4H-SiC [P63mc], started as P63mc (form 2) by DFT (PBE) → E − E(P63mc, form 1) 0.02 meV atom⁻¹